Calculations on the (100) surface of InAl2N3 (space group Cmc21, No. 36) (outermost layer Al, subsurface N, from the bulk band edges) with r2SCAN yield an electron affinity χ of 3.23 eV.
Calculations on B vacancy in h-BN (space group P63/mmc) with r2SCAN+rVV10 with HSE06 band edges (remark: The perfect crystal gains by a distortion that a defect or a carrier set off in another calculation, so it is probably unstable at 0 K, and these numbers are for the undistorted form) yield a trap level E_t − E_v (2−/−) of 4.42 eV and a trap depth E_c − E_t (2−/−) of 0.45 eV.
With r2SCAN with HSE06 band edges, we obtain for an iron-for-magnesium substitution (Fe_Mg) in SrMg2N2 (space group P-3m1, No. 164) a trap level E_t − E_v (0/+) of 1.91 eV and a trap depth E_c − E_t (0/+) of 1.00 eV.
With r2SCAN, we obtain for the random-alloy phase of Zr0.25Sc0.75Ge2 (space group Cmcm, No. 63) an E_form of -0.59 eV atom⁻¹.
Calculations on a chlorine-for-oxygen substitution (Cl_O) in pyrochlore Sc2Si2O7 (48f site at (0.43, 0.12, 0.12), most favorable growth conditions for the defect) with r2SCAN with HSE06 band edges (remark: further charges may be stable) yield a formation energy at the VBM for charge state +1 of 0.15 eV and a formation energy at the VBM for charge state 0 of 5.04 eV.
Calculations on the random-alloy phase of LaPd2Ga1.5Sb0.5 (space group P4/nmm, No. 129) with r2SCAN yield an E_form of -0.91 eV atom⁻¹.
Calculations on the (130) surface of RbOH (space group Cmc21, No. 36) (outermost layer RbH, subsurface O, from the bulk band edges) with HSE06 yield an electron affinity χ of -1.01 eV.
Calculations on a gallium antisite on the indium site (Ga_In) in Ag2InGaO4 (space group P-3m1, No. 164) (equilibrated with the crystal's decomposition phases) with r2SCAN with HSE06 band edges (remark: Its formation energy is below zero at every Fermi level, so either the crystal takes up this defect in bulk, or a competing phase that would limit it isn't listed) yield a defect formation enthalpy with the Fermi energy at midgap of -0.41 eV.
With r2SCAN, we obtain for the (103) surface of Sr3In2O6 (space group I4/mmm, No. 139) (outermost layer Sr, subsurface 2 O) an energy of filled surface states above the top of the valence band of 0.13 eV, an energy of the lowest unoccupied surface state below the CBM of 0.66 eV and a mean of the two principal surface stresses (tension positive) of 0.2 N/m.
Calculations on the (110) surface of C15 HfCr2 (outermost layer half a layer of Cr, subsurface HfCr) with r2SCAN yield a μ_loc (topmost Cr atoms) of 3.53 μ_B.
Calculations on Ca on Zr's site next to Ca on Zr's site in monoclinic ZrO2 (space group P21/c) with r2SCAN yield a metastable trap level E_t − E_v (4−/3−) of 0.85 eV.
Experiment gives Si (Fd-3m) a defect level below the conduction band of 318 meV, or 0.318 eV (for S, substitutional double donor, neutral state D0 (0/+)), a defect level below the conduction band of 0.3 eV (single crystal, for S, deep double donor), a defect level below the conduction band of 0.37 eV (for S, 300 K, donor) and a defect level below the conduction band of 0.3 eV (for S, donor (+/0), substitutional). With HSE06, we obtain for a substitutional sulfur atom (S_Si) in Si-I a trap level E_t − E_v (+/2+) of 0.54 eV, a trap depth E_c − E_t (+/2+) of 0.61 eV, a trap level E_t − E_v (0/+) of 0.91 eV and a trap depth E_c − E_t (0/+) of 0.24 eV.